Calculated properties

## YLuAl2O6 (yttrium lutetium aluminum oxide) [R3]
GGA-PBEsol results
remark: doubtful
hole conductivity effective mass (directional harmonic mean): 1.739 m0

## SnGeC14 [P-42m]
GFN1-xTB (tight binding) results
hole conductivity effective mass (directional harmonic mean): 0.517 m0
Hill-averaged shear modulus GH: 227.5 GPa
E_VRH: 566.5 GPa
second-order elastic constant C11: 608.5 GPa
second-order elastic constant C12: 249.1 GPa